{"compound": "amorphous InGaZnO4 of low density (5.53 g/cm³)", "system": "Zn atom (bonded to 5 O; 3.93 Å from the defect) at interstitial H (charge +1; as a hydroxyl; nearest metals Zn at 2.3 Å, Ga at 2.5 Å, In at 2.6 Å, Zn at 2.8 Å and In at 2.9 Å)", "method": "LAK on r2SCAN geometries", "remark": "such values missed their lab check; a learned potential made the glass", "⁶⁷Zn quadrupole coupling constant (C_Q) [MHz]": 21.9}
{"compound": "isolated neutral Cs–Bi diatomic system", "system": "lowest-energy state found, separate α and β spatial orbitals", "method": "scalar-relativistic r2SCAN", "expectation value of the total spin-squared operator S² at r = 0.9 Å": 6.01, "expectation value of the total spin-squared operator S² at r = 1 Å": 0.00, "expectation value of the total spin-squared operator S² at r = 1.1 Å": 0.00, "expectation value of the total spin-squared operator S² at r = 1.2 Å": 0.00, "expectation value of the total spin-squared operator S² at r = 1.3 Å": 0.00, "expectation value of the total spin-squared operator S² at r = 1.4 Å": 0.00}
{"compound": "polar Pca2₁ phase of Hf0.5Zr0.5O2 with 6.25 cat.% Ta and N on 3.12% of anion sites", "system": "σ = 0, single SQS configuration, Hf15Zr15Ta2O62N2", "method": "HSE06 hybrid DFT", "remark": "not checked against measurements", "Hill bulk modulus, B_H [GPa]": 215, "Hill shear modulus, G_H [GPa]": 114}
{"compound": "ring opening of Si(OH)2O(SiH2O)2, a cluster model of strained SiO2, by HF2⁻ in aqueous solution at the Si–O bond of Si(OH)2-O", "system": "3 extra explicit H2O, [etchant] = 1 M, associative pathway", "method": "PBE0-D3(BJ)/SMD//B3LYP-D4", "remark": "this method missed its lab check; the change with temperature is unreliable", "log10(k_Eyring/s⁻¹) per bond at 80 °C with 1 mol/L etchant": 4.3}
{"compound": "dissociation of GaF2(NH2)⁻ into GaF(NH2) and F⁻ in the gas phase", "method": "ωB97M-V//ωB97X-D3(BJ)", "remark": "not checked against measurements", "dissociation energy at 0 K [eV]": 3.00}
{"compound": "surface decomposition of CH3NH2* to CH2NH2* + H* on the Al termination of Al3Ti(110)", "method": "rev-vdW-DF2", "TS C···H distance (bond cleavage) [Å]": 1.52, "magnitude of the imaginary frequency at the transition state in the rigid-slab approximation [cm⁻¹]": 1349, "net atomic Bader charges summed over the adsorbate in the transition state [e]": -0.80, "zero-point vibrational energy correction to the forward reaction barrier [eV]": -0.19}
{"compound": "gaseous Hdmpd", "system": "Hdmpd: 2,4-dimethyl-1,3-pentadiene, dmpd: 2,4-dimethylpentadienyl", "method": "PBE0-D3(BJ)", "electric dipole moment [D]": 0.57, "HOMO energy (E_HOMO) [eV]": -6.36, "computed HOMO-LUMO gap [eV]": 5.99, "zero-point energy [kJ/mol]": 445.0, "standard molar entropy at 298 K [J/(mol K)]": 378}
{"compound": "bare anatase TiO2(101)", "system": "surface Ti atom (bonded to 5 O, and to O of the adsorbate; 0.6 Å below the adsorbate-free surface's top heavy atom) beside intact adsorbed MoO2Cl2, coverage 0.86 per nm²", "method": "r2SCAN ΔSCF on r2SCAN+rVV10 geometries", "remark": "its lab check passed, but had no case like this; partly dissociated, with a bond stretched by over 18%; less sure for a transition metal in a compound", "XPS chemical shift of Ti 2p3/2 from the substrate component [eV]": 0.05, "Ti 2p3/2 core-level shift excluding final-state screening, relative to the same line of the substrate [eV]": -0.08, "final-state (screening) contribution to the Ti 2p3/2 binding energy shift from the substrate line [eV]": 0.13}
{"compound": "the gas-phase reaction CH3CHCHCCH → CH3CCCCH + H2", "method": "ωB97M(2)//PBE0-D3(BJ)", "remark": "not checked against measurements", "molar enthalpy of reaction at 298 K [kJ/mol]": 162.7}
{"compound": "otherwise clean Si0.5Ge0.5(001)-2×1, strained to the lattice of Si (−2.0%)", "system": "reaction Cl* + H* → HCl(g) (recombinative desorption) at the two atoms of one dimer (Si-Cl and Si-H), 2.36 nm² cell", "method": "HSE06-D3(BJ)//r2SCAN+rVV10", "remark": "not checked against measurements; one random arrangement of the alloy", "overall reaction energy, products separated [eV]": 2.75}
{"compound": "reaction ring-C6* → chain-C6* on Al-terminated γ-TiAl(110)", "system": "chain-C6: a chain of bare carbon atoms, ring-C6: a ring of bare carbon atoms", "method": "harmonic transition-state theory on RPBE//rev-vdW-DF2", "remark": "the surface itself rearranges", "log10 k_fwd (s⁻¹) at 200 °C": 8.6, "log10 k_fwd (s⁻¹) at 300 °C": 9.5, "log10 k_fwd (s⁻¹) at 400 °C": 10.1, "300 °C reverse rate constant, log10(k/s⁻¹)": -6.9}
{"compound": "Ce-alloyed polar Pca2₁ ZrO2 with Ce on 12.5% of cation sites", "system": "(111) thin film under -2% biaxial strain, one quasirandom Zr28Ce4O64 supercell", "method": "r2SCAN+rVV10", "remark": "not checked against measurements", "cell length a [Å]": 5.255, "b-axis lattice parameter [Å]": 5.083, "cell parameter c [Å]": 5.122}
{"compound": "hydroxylated monoclinic HfO2(-111), with 2.3 terminal OH and 2.3 bridging OH per nm²", "system": "reaction MoO2Cl2 → MoO2Cl* + Cl*, 1.31 nm² cell, gas at 10 Pa", "method": "transition-state theory on HSE06-D3(BJ)//r2SCAN+rVV10", "remark": "r2SCAN+rVV10 missed its lab check on sticking probabilities; no saddle was found; other bonds change too; the product can fall back, so it assumes a further step that takes 1 s", "log10 of the site-normalised net rate (s⁻¹) at 150 °C, parallel reactions not considered": -0.7, "log10 of the site-normalised net rate (s⁻¹) at 250 °C, parallel reactions not considered": -0.3, "log10 of the site-normalised net rate (s⁻¹) at 350 °C, parallel reactions not considered": -0.1, "log10 of the site-normalised net rate (s⁻¹) at 450 °C, parallel reactions not considered": 0.1}
{"compound": "MoAl4", "space_group": "Cm", "system": "r2SCAN structure, axes c < a < b", "method": "PBEsol + Boltzmann transport with a constant relaxation time", "remark": "the same calculation in r2SCAN missed its lab check on Hall coefficients for a constant mean free path; the mean Hall coefficient's sign depends on the scattering that is assumed; so anisotropic that a polycrystal's value can lie far from the mean", "orientationally averaged weak-field ordinary Hall coefficient at 295 K [×10⁻¹⁰ m³/C]": -3.25}
{"compound": "cubic diamond (carbon)", "system": "technetium on a lattice site (TcC), lowest-energy structure taken separately for each charge", "method": "r2SCAN meta-GGA", "lowest eigenvalue of the elastic dipole tensor in charge state 0 (positive for lattice expansion) [eV]": 35.8, "intermediate eigenvalue of the elastic dipole tensor in charge state 0 (positive for lattice expansion) [eV]": 35.8, "largest principal value of the elastic dipole tensor in charge state 0 (positive for lattice expansion) [eV]": 41.9}
{"compound": "gaseous HfCp2(OH)", "system": "name: bis(cyclopentadienyl)(hydroxo)hafnium", "method": "binary-encounter-Bethe (BEB) theory on Hartree-Fock orbitals with an ωB97M-V threshold", "remark": "not checked against measurements; Hartree-Fock's electronic state may differ from DFT's", "total electron impact ionisation cross-section at 8 eV [Å²]": 0.728, "total electron impact ionisation cross-section at 10 eV [Å²]": 1.79, "total electron impact ionisation cross-section at 12 eV [Å²]": 3.53, "total electron impact ionisation cross-section at 15 eV [Å²]": 6.15, "total electron impact ionisation cross-section at 20 eV [Å²]": 11.7, "total electron impact ionisation cross-section at 30 eV [Å²]": 19.9}